Calculations on Co replacing Mn in alpha-PbO2-type MnF2 (1 out of 8) with r2SCAN yield a unit-cell edge length a of 4.870 Å, a b lattice parameter of 5.808 Å, a cell parameter along the c axis of 5.348 Å, a doped-site bond distance d_avg, averaged over the 6 nearest neighbours of 2.054 Å and a per-atom volume change ΔV/V0 of -1.161 %.
Calculations on Sc4TlIn3Se8 [#166] with HSE06 yield a density of 5.474 g/cc, a mean distance to the closest neighbouring atom of 2.858 Å, a unit-cell edge length a of 7.869 Å, a cell parameter along the c axis of 23.09 Å, an avg. distance from In to its 6 NNs of 3.260 Å and an avg. distance from Tl to its 6 NNs of 3.268 Å.
Calculations on ordered Ba0.5Sr0.5Te (11-20) [#160] (film thickness 4.7 Å) with PBEsol+D3(BJ) (remark: doubtful: it includes the strain energy of another functional's geometry) yield a surface energy γ of 0.70 J/m^2.
Calculations on a neutral Pt-site vacancy (site 2 of 4) in Sc2TiPt9 [#123] (24-atom supercell, referenced to the pure elements) with PBEsol yield an E_f of 2.00 eV.
Calculations on Co3CuAl3 [Cm] with r2SCAN (remark: doubtful) yield a volume of 12.5 A^3/atom.
With r2SCAN, we obtain for Ga substituting for Sn in MgTl2SnS4 [I-42m] (1 in 4) a ΔE_sub of 0.22 eV.
With rev-vdW-DF2, we obtain for V4SnC2Se (11-20) [#187] (film thickness 6.2 Å) a computed band gap of 0.00 eV.
Calculations on BaAl2Se4 [#66] with PBEsol yield an electron band mass of 0.49 m₀.
Calculations on Ti substituting for Zr in Cs2ZrO3 [Cmcm] (1 in 6) with HSE06 yield a computed largest energy gap near the Fermi level of 5.323 eV and a computed gap between the highest occupied and lowest unoccupied levels of 5.323 eV.
With PBEsol, we obtain for C54 TiSi2 [Fddd] an electronic DOS in a window of about ±0.4 eV centered on the Fermi energy of 0.368 states/eV per atom.
With r2SCAN, we obtain for Fe replacing Mo in Ta2MoPd [#123] (1 out of 8) an electronic DOS in a window of about ±0.4 eV centered on the Fermi energy of 0.785 states/eV per atom, a DOS spin polarization near EF of 1.03 %, a net spin magnetisation per cell of 1.842 μB and a maximum local spin moment of 2.253 μB.
Calculations on Ga replacing Zn in CaZnIn [#157] (1 out of 9) with r2SCAN yield a ΔE_sub of -0.34 eV.
With r²SCAN-L, we obtain for In2Se (0001) [#194] (film thickness 5.6 Å) an electron affinity (EA) of 3.42 eV.
With HSE06, we obtain for Sb2OS2 [#36] an electron band mass of 0.29 m₀.
With r2SCAN, we obtain for the (100) surface of Mg2Zn3S4Se [I-4m2] (3.9 Å film) an ionization energy of 6.42 eV.
Calculations on W substituting for Mo (site 1 of 2) in ZrTaMo2S8 [Pmm2] (1 in 4) with rev-vdW-DF2 yield an electronic DOS in a window of about ±0.4 eV centered on the Fermi energy of 0.520 states/eV per atom.
With r2SCAN, we obtain for a neutral Ga-on-Ti antisite defect in Ti3Ga [#223] (32-atom simulation cell) an average outward relaxation of the first-neighbor shell around the defect of 0.011 Å and a greatest distance moved by any host atom of 0.057 Å.
Calculations on a neutral In-site vacancy (site 2 of 3) in In3Ga3As4Sb2 [#25] (24-atom supercell, referenced to the pure elements) with HSE06 (remark: doubtful: it includes the strain energy of another functional's geometry) yield an E_f of 2.60 eV.
With PBEsol, we obtain for Cs2Hg2Br2ICl3 [Pm] (remark: doubtful: the cell and its end members may not have kept one structure) a CsHgBrI2–CsHgBrCl2 mixing energy (P21/m endmembers as reference) of -0.270 meV per atom.
With HSE06, we obtain for rock-salt PbPo (001) (film thickness 13.1 Å) a surface energy γ of 0.12 J/m^2.
With optB86b-vdW, we obtain for Al2BP2As (100) [#119] (film thickness 5.5 Å) (remark: doubtful: it includes the strain energy of another functional's geometry) a surface energy γ of 1.06 J/m^2.
With HSE06, we obtain for MgCdSSe (100) [#31] (film thickness 10.4 Å) an ionization energy of 6.61 eV.
With PBEsol, we obtain for a (10-10)-oriented slab of Y3CuAl5 (with a thickness of about 12 Å, orientation given in the ordered crystal's own axes) an electronic DOS in a window of about ±0.2 eV centered on the Fermi energy of 0.502 states/eV per atom.
With r2SCAN, we obtain for In replacing Ge (3-fold site) in ZrGe2N4 [#160] (1 out of 8) a ΔE_sub of 1.11 eV.
With r2SCAN, we obtain for Y5SiSe5 [#12] a unit-cell edge length a of 12.97 Å, a b lattice parameter of 5.763 Å, a cell parameter along the c axis of 8.159 Å, a density of 4.977 g/cc, a mean distance to the closest neighbouring atom of 2.852 Å and a conventional unit cell angle β of 108.4 degrees.
Calculations on V9Zn2Si16 [C2] (middle pair) with r2SCAN yield a unit-cell edge length a of 13.49 Å, a b lattice parameter of 7.894 Å, a cell parameter along the c axis of 7.826 Å and a minimum Zn–Zn separation of 2.988 Å.
With SCAN, we obtain for the (001) surface of β-PbO2 [P42/mnm] (8.5 Å film) an electron affinity (EA) of 6.71 eV.
Calculations on Cl replacing S (next to 1 Hg and 3 Zn) in HgZn2S2Te [#156] (1 out of 8) with optB86b-vdW+U yield a computed gap between the highest occupied and lowest unoccupied levels of 0.000 eV.
With HSE06, we obtain for Pt replacing Nb in Nb3S4 [#176] (1 out of 12) an electronic DOS in a window of about ±0.4 eV centered on the Fermi energy of 0.264 states/eV per atom.
With HSE06, we obtain for Ba2SH2 [#164] a computed direct gap Eg,dir of 3.492 eV.
Calculations on the (100) surface of LaTiAlGe2 [I-4m2] (6.1 Å film) with r²SCAN+SOC yield an electronic DOS in a window of about ±0.2 eV centered on the Fermi energy of 0.707 states/eV per atom.
Calculations on a neutral O-site vacancy (site 2 of 2) in Nb2VO6 [#136] (36-atom supercell, referenced to the pure elements) with r2SCAN (remark: not the ground state) yield an E_f of 6.48 eV.